Calculated properties

| Compound | Space group | System | Theory | Remark | Result |
|---|---|---|---|---|---|
| intermetallic Mo₃W | Pm-3n, no. 223 | lattice fixed to that of Ta₃W | HSE06 hybrid DFT | doubtful | N(E) within ~0.2 eV of E_F 0.379 states/eV per atom |
| Si₂Al₃ | R-3m, no. 166 | lattice fixed to that of Ga₂Al₃ | HISS | - | N(E) within ~0.2 eV of E_F 0.334 states/eV per atom |
| rubidium fluoride RbF₂ | I4/mmm, no. 139 | - | AM05 | - | N(E) within ~0.2 eV of E_F 1.473 states/eV per atom; average Fermi velocity 1.077 10⁵ m/s |
| gold iron iodide AuFeI₄ | I-4, no. 82 | lattice fixed to that of AgFeI₄ | rev-vdW-DF2 | - | N(E) within ~0.2 eV of E_F 0.310 states/eV per atom; degree of spin polarisation around E_F 2.49 %; maximum local spin moment 3.446 μB |
| intermetallic Ta₂MoIr | Fm-3m, no. 225 | - | GW (G₀W₀@PBEsol) | - | N(E) within ~0.2 eV of E_F 0.657 states/eV per atom; average Fermi velocity 4.218 10⁵ m/s |
| lanthanum gold zinc germanide LaAuZn₂Ge | Imm2, no. 44 | - | DFT (PBEsol) | - | N(E) within ~0.2 eV of E_F 0.346 states/eV per atom; Voigt–Reuss–Hill shear modulus 42.27 GPa; Hill-averaged Young's modulus 110.5 GPa; polarization-averaged intraband plasma energy 4.859 eV; ρ × λ (directional average) 15.40 10⁻¹⁶ Ω m²; ν (Hill average) 0.308 |
| intermetallic WPt₂Ni | I4/mmm, no. 139 | lattice fixed to that of TaPt₂Ni | rev-vdW-DF2 | - | N(E) within ~0.2 eV of E_F 0.746 states/eV per atom; average Fermi velocity 3.214 10⁵ m/s; maximum local spin moment 0.000 μB |
| intermetallic TaAu₂Al | P6₃/mmc, no. 194 | - | rev-vdW-DF2 | - | N(E) within ~0.2 eV of E_F 0.497 states/eV per atom |
| calcium cobalt silicide CaCo₂Si₂ | I4/mmm, no. 139 | under biaxial strain of +1.2% in the (001) plane | DFT (PBEsol) | - | N(E) within ~0.2 eV of E_F 0.466 states/eV per atom; strain energy 3.560 meV per atom; average in-plane normal stress (+ tensile, − compressive) 3.152 GPa |
| BaPtZn2Si | I4mm | - | HSE06 hybrid DFT | - | N(E) within ~0.2 eV of E_F 0.333 states/eV per atom; Voigt–Reuss–Hill shear modulus 29.11 GPa; Hill-averaged Young's modulus 76.96 GPa; C11 112.1 GPa; C12 34.09 GPa; C13 61.71 GPa |
| barium ruthenium arsenide BaRuAs | P4/nmm, no. 129 | lattice fixed to that of BaRuP | HSE06 hybrid DFT | - | N(E) within ~0.2 eV of E_F 0.499 states/eV per atom |
| yttrium palladium zinc germanide YPdZnGe₂ | I-4m2, no. 119 | - | r2SCAN meta-GGA | - | N(E) within ~0.2 eV of E_F 0.198 states/eV per atom |
| TiWInC | P63mc | - | TM | - | N(E) within ~0.2 eV of E_F 0.401 states/eV per atom |
| calcium lanthanum indium sulfide CaLa₂InS | P4/mmm, no. 123 | - | DFT (PBEsol) | - | N(E) within ~0.2 eV of E_F 0.595 states/eV per atom; Voigt–Reuss–Hill shear modulus 28.36 GPa; Hill-averaged Young's modulus 71.82 GPa; C11 141.1 GPa; C12 9.27 GPa; C13 14.18 GPa |
| ScCuSn | P63mc | on the lattice of ScPtSn | WC | - | N(E) within ~0.2 eV of E_F 0.212 states/eV per atom |
| BaMgAu2Ga | I-4m2 | - | DFT-LDA | - | N(E) within ~0.2 eV of E_F 0.531 states/eV per atom |
| titanium aluminum silicide TiAl₂Si₂ | P-3m1, no. 164 | lattice fixed to that of ScAl₂Si₂ | DFT (PBEsol) | - | N(E) within ~0.2 eV of E_F 0.475 states/eV per atom; polarization-averaged intraband plasma energy 2.314 eV; free-carrier plasma energy in the ab plane 2.563 eV; ħω_p,c 1.710 eV; ρ × λ (directional average) 29.66 10⁻¹⁶ Ω m²; basal-plane ρλ 25.27 10⁻¹⁶ Ω m² |
| Ni3Ge | P63/mmc | - | r2SCAN meta-GGA | - | N(E) within ~0.2 eV of E_F 0.648 states/eV per atom |
| InAlB2P4 | Pm | - | DFT-LDA | - | N(E) within ~0.2 eV of E_F 0.048 states/eV per atom |
| Heusler ZrPd2Al | Fm-3m | +3% biaxial strain in the (001) plane | v2-sregTM | - | N(E) within ~0.2 eV of E_F 0.699 states/eV per atom; average Fermi velocity 3.607 10⁵ m/s |
| niobium ruthenium silicide NbRuSi | P-6m2, no. 187 | - | SCAN | - | N(E) within ~0.2 eV of E_F 0.473 states/eV per atom; average Fermi velocity 5.817 10⁵ m/s |
| BaAuGe | P-6m2 | - | LDA (VWN) | - | N(E) within ~0.2 eV of E_F 0.845 states/eV per atom; average Fermi velocity 3.515 10⁵ m/s |
| TiRuCu2 | P4/mmm | - | OFR2 | - | N(E) within ~0.2 eV of E_F 0.268 states/eV per atom; average Fermi velocity 3.087 10⁵ m/s |
| intermetallic MnPd₅ | P4/mmm, no. 123 | - | DFT (PBEsol) | not the ground state | N(E) within ~0.2 eV of E_F 1.375 states/eV per atom; degree of spin polarisation around E_F 19.81 %; Voigt–Reuss–Hill shear modulus 58.77 GPa; Hill-averaged Young's modulus 159.4 GPa; C11 279.1 GPa; C12 105.5 GPa |
| potassium zirconium ruthenium oxide K₂ZrRuO₆ | Fm-3m, no. 225 | - | HSE06 hybrid DFT | doubtful: a missing or small moment may come from starting with too little spin, or none | N(E) within ~0.2 eV of E_F 0.421 states/eV per atom |
| intermetallic Mg₂Pd₂Al | Immm, no. 71 | ε_[001] = +1.5%, uniaxial | HSEsol | - | N(E) within ~0.2 eV of E_F 0.324 states/eV per atom |
| NiBi2 | C2/m | - | WC | - | N(E) within ~0.2 eV of E_F 0.460 states/eV per atom |
| intermetallic Mg₆AgGa | I4/mmm, no. 139 | - | LAK | - | N(E) within ~0.2 eV of E_F 0.317 states/eV per atom |
| barium palladium germanide BaPdGe₃ | I4mm, no. 107 | ε_[110] = -3%, uniaxial | r2SCAN meta-GGA | - | N(E) within ~0.2 eV of E_F 0.373 states/eV per atom; strain energy 5.888 meV per atom; tension-positive uniaxial stress -2.914 GPa |
| HfMoSe₃Te | P3m1, no. 156 | lattice fixed to that of TiMoSe₃Te | rVV10 | - | N(E) within ~0.2 eV of E_F 0.250 states/eV per atom |
| gold boride AuB₃ | P-6m2, no. 187 | lattice fixed to that of IrB₃ | r2SCAN+SOC | - | N(E) within ~0.2 eV of E_F 0.054 states/eV per atom |
| intermetallic Mo₄Cu | I4/m, no. 87 | lattice fixed to that of Mo₄Ag | HISS | - | N(E) within ~0.2 eV of E_F 0.638 states/eV per atom |